Computed values

crystal & symmetry & system & theory & remark & k_stretch(Sc–O) for the 3 nearest O atoms [eV/Å²] & radial spring constant between scandium and the 4th to 6th closest oxygen atoms [eV/Å²] \\
\hline
alpha-alumina & R-3c & scandium-for-aluminum substitution, charge state -1, 1 unpaired electron & DFT (PBEsol) & sensitive to a small gap between the defect's levels & 8.6 & 4.7 \\